## La2CrC2 (P42/mnm)
r2SCAN results
quadrupole coupling size (Cr): 9.86 MHz
highest NQR line (Cr): 4.95 MHz

## LiZn<sub>2</sub>InS<sub>4</sub> (I-42m, #121)
r2SCAN results
quadrupole coupling size (Zn): 2.36 MHz
highest NQR line (Zn): 0.708 MHz
field gradient Vzz (In): -2.53 ×10²¹ V/m²
field gradient's asymmetry (In): 0.00
quadrupole coupling size (In): 47.2 MHz
highest NQR line (In): 7.86 MHz

## Sr<sub>2</sub>Pd<sub>3</sub>InGe<sub>4</sub> (P-4m2, #115)
r2SCAN results
quadrupole coupling size (In): 92.3 MHz
highest NQR line (In): 15.4 MHz

## Cu<sub>2</sub>PdGeS<sub>4</sub> (I-42m, #121)
r2SCAN results
quadrupole coupling size (Ge): 3.21 MHz
highest NQR line (Ge): 0.535 MHz
field gradient Vzz (S): 10.4 ×10²¹ V/m²
field gradient's asymmetry (S): 0.41
quadrupole coupling size (S): 17.5 MHz
highest NQR line (S): 8.97 MHz

## Nb<sub>2</sub>MoSb (Ama2, #40)
r2SCAN results
quadrupole coupling size (Sb): 34.7 MHz
highest NQR line (Sb): 10.2 MHz

## InGeAsS (P3m1, #156)
r²SCAN+rVV10 results
quadrupole coupling size (Ge): 12.6 MHz
highest NQR line (Ge): 2.10 MHz
field gradient Vzz (As): -11.2 ×10²¹ V/m²
field gradient's asymmetry (As): 0.00
quadrupole coupling size (As): 84.5 MHz
highest NQR line (As): 42.3 MHz

## ZrTi<sub>2</sub>Fe<sub>3</sub> (P4/mmm, #123)
r2SCAN results
quadrupole coupling size (Ti): 1.34 MHz
highest NQR line (Ti): 0.288 MHz

## CaYbNi<sub>4</sub>Ge<sub>2</sub> (P-6m2, #187)
r2SCAN results
quadrupole coupling size (Ge): 62.0 MHz
highest NQR line (Ge): 10.3 MHz

## Ti2MoGe (P4/mmm)
r2SCAN results
quadrupole coupling size (Mo): 3.84 MHz
highest NQR line (Mo): 1.15 MHz
field gradient Vzz (Ge): 1.23 ×10²¹ V/m²
field gradient's asymmetry (Ge): 0.00
quadrupole coupling size (Ge): 5.82 MHz
highest NQR line (Ge): 0.970 MHz

## Li2MgMnBr6 (R3)
r²SCAN+U results
quadrupole coupling size (Mn): 0.082 MHz
highest NQR line (Mn): 0.024 MHz

## LaNiSi (P2<sub>1</sub>/c, #14)
r2SCAN results
quadrupole coupling size (Ni): 15.2 MHz
highest NQR line (Ni): 8.07 MHz
field gradient Vzz (Si): -3.36 ×10²¹ V/m²
field gradient's asymmetry (Si): 0.81

## BaAgInBi2 (I-4m2)
r²SCAN+rVV10 results
quadrupole coupling size (Bi): 425 MHz
highest NQR line (Bi): 65.2 MHz

## γ-NH<sub>4</sub>Br (P4/nmm, #129)
r²SCAN+rVV10 results
quadrupole coupling size (H): 0.196 MHz
highest NQR line (H): 0.147 MHz
field gradient Vzz (Br): -0.91 ×10²¹ V/m²
field gradient's asymmetry (Br): 0.00
quadrupole coupling size (Br): 6.76 MHz
highest NQR line (Br): 3.38 MHz

## La<sub>5</sub>Sb<sub>2</sub>As<sub>2</sub> (Cmce, #64)
r²SCAN+rVV10 results
quadrupole coupling size (As): 9.79 MHz
highest NQR line (As): 4.89 MHz

## KLiPaS<sub>3</sub> (Cmcm, #63)
r2SCAN results
quadrupole coupling size (Li): 0.047 MHz
highest NQR line (Li): 0.026 MHz

## SrCoIn<sub>4</sub> (Cmcm, #63)
r2SCAN results
quadrupole coupling size (Co): 15.3 MHz
highest NQR line (Co): 3.26 MHz

## CaSO<sub>4</sub> (I4<sub>1</sub>/a, #88)
r2SCAN results
quadrupole coupling size (S): 0.680 MHz
highest NQR line (S): 0.340 MHz
field gradient Vzz (O): 14.2 ×10²¹ V/m²
field gradient's asymmetry (O): 0.18
quadrupole coupling size (O): 8.82 MHz
highest NQR line (O): 2.63 MHz

## Na<sub>2</sub>MgHfTe<sub>4</sub> (P2/m, #10)
r²SCAN+rVV10 results
quadrupole coupling size (Hf): 736 MHz
highest NQR line (Hf): 154 MHz

## Ca<sub>2</sub>NiPt<sub>3</sub>Sb<sub>4</sub> (P-4m2, #115)
r2SCAN results
quadrupole coupling size (Ni): 2.41 MHz
highest NQR line (Ni): 1.20 MHz

## Cs<sub>2</sub>KMg<sub>2</sub>F<sub>7</sub> (I4/mmm, #139)
r2SCAN results
quadrupole coupling size (K): 0.174 MHz
highest NQR line (K): 0.087 MHz
field gradient Vzz (Mg): -1.00 ×10²¹ V/m²
field gradient's asymmetry (Mg): 0.00
quadrupole coupling size (Mg): 4.79 MHz
highest NQR line (Mg): 1.44 MHz

## TaNi<sub>4</sub>P<sub>2</sub> (P4<sub>2</sub>/mnm, #136)
r2SCAN results
quadrupole coupling size (Ni): 15.7 MHz
highest NQR line (Ni): 8.30 MHz
field gradient Vzz (P): 0.89 ×10²¹ V/m²
field gradient's asymmetry (P): 0.02

## YCdIO<sub>6</sub> (P-31c, #163)
r2SCAN results
quadrupole coupling size (I): 24.7 MHz
highest NQR line (I): 7.40 MHz
field gradient Vzz (O): 14.5 ×10²¹ V/m²
field gradient's asymmetry (O): 0.29
quadrupole coupling size (O): 8.99 MHz
highest NQR line (O): 2.66 MHz

## Mg2Pd8In (C2/m)
r2SCAN results
quadrupole coupling size (In): 60.8 MHz
highest NQR line (In): 9.33 MHz

## zeolite Li-ABW (LiAlSiO<sub>4</sub>·H<sub>2</sub>O)
r2SCAN results
quadrupole coupling size (Al): 2.54 MHz
highest NQR line (Al): 0.742 MHz
field gradient Vzz (Si): -0.68 ×10²¹ V/m²
field gradient's asymmetry (Si): 0.45

## C<sub>6</sub>H<sub>20</sub>Br<sub>2</sub>N<sub>2</sub>O<sub>2</sub> (P-1, #2)
r²SCAN+rVV10 results
quadrupole coupling size (N): 1.56 MHz
highest NQR line (N): 1.21 MHz
field gradient Vzz (Br): -4.11 ×10²¹ V/m²
field gradient's asymmetry (Br): 0.52
quadrupole coupling size (Br): 30.7 MHz
highest NQR line (Br): 16.0 MHz

## Al<sub>2</sub>BiAs (I-42d, #122)
r²SCAN+rVV10 results
quadrupole coupling size (Bi): 26.6 MHz
highest NQR line (Bi): 4.44 MHz
field gradient Vzz (As): 1.33 ×10²¹ V/m²
field gradient's asymmetry (As): 0.00
quadrupole coupling size (As): 10.0 MHz
highest NQR line (As): 5.00 MHz

## Mg3AuAl3Ge2 (P-62m)
r2SCAN results
quadrupole coupling size (Al): 3.11 MHz
highest NQR line (Al): 0.852 MHz
field gradient Vzz (Ge): -2.62 ×10²¹ V/m²
field gradient's asymmetry (Ge): 0.00
quadrupole coupling size (Ge): 12.4 MHz
highest NQR line (Ge): 2.07 MHz

## Ti<sub>4</sub>CuZnN<sub>2</sub> (P-6m2, #187)
r2SCAN results
quadrupole coupling size (Zn): 29.0 MHz
highest NQR line (Zn): 8.70 MHz
field gradient Vzz (N): -0.09 ×10²¹ V/m²
field gradient's asymmetry (N): 0.00
quadrupole coupling size (N): 0.046 MHz
highest NQR line (N): 0.035 MHz

## Cu<sub>2</sub>GeTe<sub>2</sub> (C2/c, #15)
r²SCAN+rVV10 results
quadrupole coupling size (Ge): 26.8 MHz
highest NQR line (Ge): 4.20 MHz

## CsNaUCl<sub>6</sub> (P-31c, #163)
r²SCAN+U results
quadrupole coupling size (Na): 0.185 MHz
highest NQR line (Na): 0.093 MHz
field gradient Vzz (Cl): 3.82 ×10²¹ V/m²
field gradient's asymmetry (Cl): 0.38
quadrupole coupling size (Cl): 7.55 MHz
highest NQR line (Cl): 3.87 MHz

## MgZrPd2Cu2Al2 (P-4m2)
r2SCAN results
quadrupole coupling size (Zr): 13.0 MHz
highest NQR line (Zr): 3.90 MHz
field gradient Vzz (Pd): -1.31 ×10²¹ V/m²
field gradient's asymmetry (Pd): 0.21
quadrupole coupling size (Pd): 20.8 MHz
highest NQR line (Pd): 6.20 MHz

## CaLa<sub>2</sub>Pt (Cmcm, #63)
r2SCAN results
quadrupole coupling size (La): 30.8 MHz
highest NQR line (La): 6.07 MHz